{"formula": "wurtzite GaN with Sc on 50% of the cation sites", "case": "(0001) film at 0% biaxial strain, one quasi-random Ga24Sc24N48 cell, uniform polarization reversal through the layered hexagonal structure", "xc": "r2SCAN+rVV10", "remark": "this method missed its lab check; real films switch at far lower fields", "intrinsic coercive field from the path's steepest slope (forward) [MV/cm]": 15.6, "intrinsic coercive field from the path's steepest slope (backward) [MV/cm]": 15.5}
{"formula": "polar orthorhombic (Pca21) Hf0.5Zr0.5O2 with Sc on 6.25% of the cation sites and Ta on 6.25% of the cation sites", "case": "stress-free, one quasi-random Hf14Zr14Sc2Ta2O64 cell, uniform polarization reversal with the polar and spacer layers swapping roles", "xc": "LDA", "remark": "the same calculation in r2SCAN+rVV10 missed its lab check; another path to the same state is lower; real films switch at far lower fields", "intrinsic coercive field from the path's steepest slope (forward) [MV/cm]": 20.4, "intrinsic coercive field from the path's steepest slope (backward) [MV/cm]": 19.9}
{"formula": "HfO2 in the polar orthorhombic Pca2_1 phase", "case": "-2% biaxially strained (011) film, homogeneous polarization reversal, O ions traversing the metal planes, Pbcm path", "xc": "r2SCAN+rVV10", "remark": "this method missed its lab check; real films switch at far lower fields", "intrinsic coercive field from the path's steepest slope (forward) [MV/cm]": 17.6, "intrinsic coercive field from the path's steepest slope (backward) [MV/cm]": 17.6}
{"formula": "vacancy-compensated 12.5 cation% Al-doped HfO2 in the polar Pca21 structure (3.12% of O sites vacant, layer-by-layer dopant filling of adjoining cation planes stacked along a)", "case": "stress-free Hf28Al4O62 supercell, uniform ferroelectric switching through the tetragonal phase", "xc": "LDA", "remark": "the same calculation in r2SCAN+rVV10 missed its lab check; the tetragonal structure is distorted; real films switch at far lower fields", "intrinsic coercive field from the path's steepest slope (forward) [MV/cm]": 22.0, "intrinsic coercive field from the path's steepest slope (backward) [MV/cm]": 27.5}
{"formula": "polar orthorhombic (Pca21) Hf0.5Zr0.5O2 with Ge on 9.38% of the cation sites", "case": "zero stress, single Zr15Hf14Ge3O64 SQS, homogeneous polarization switching via Pbcm, O ions crossing the cation planes", "xc": "PBEsol", "remark": "the same calculation in r2SCAN+rVV10 missed its lab check; real films switch at far lower fields", "intrinsic coercive field from the path's steepest slope (forward) [MV/cm]": 18.7, "intrinsic coercive field from the path's steepest slope (backward) [MV/cm]": 19.0}
{"formula": "polar orthorhombic (Pca21) HfO2 with Ba on 3.12% of the cation sites and compensating vacancies on 1.56% of the O sites", "case": "(001) film at -2% biaxial strain, one quasi-random Hf31BaO63 cell, uniform polarization reversal with the polar and spacer layers swapping roles", "xc": "r2SCAN", "remark": "the same calculation in r2SCAN+rVV10 missed its lab check; real films switch at far lower fields", "intrinsic coercive field from the path's steepest slope (forward) [MV/cm]": 17.5, "intrinsic coercive field from the path's steepest slope (backward) [MV/cm]": 15.2}
{"formula": "polar orthorhombic (Pca21) ZrO2 with Gd on 6.25% of the cation sites, Ge on 3.12% of the cation sites and compensating vacancies on 1.56% of the O sites", "case": "stress-free, one quasi-random Zr29Gd2GeO63 cell, uniform polarization reversal through the tetragonal structure", "xc": "r2SCAN", "remark": "the same calculation in r2SCAN+rVV10 missed its lab check; probably an upper bound; real films switch at far lower fields", "intrinsic coercive field from the path's steepest slope (forward) [MV/cm]": 7.7, "intrinsic coercive field from the path's steepest slope (backward) [MV/cm]": 4.8}
{"formula": "polar orthorhombic (Pca21) HfO2 with Sr on 3.12% of the cation sites and compensating vacancies on 1.56% of the O sites", "case": "(111) film at +3% biaxial strain, one quasi-random Hf31SrO63 cell, uniform polarization reversal with the polar and spacer layers swapping roles", "xc": "PBEsol", "remark": "the same calculation in r2SCAN+rVV10 missed its lab check; real films switch at far lower fields", "intrinsic coercive field from the path's steepest slope (forward) [MV/cm]": 10.8, "intrinsic coercive field from the path's steepest slope (backward) [MV/cm]": 10.8}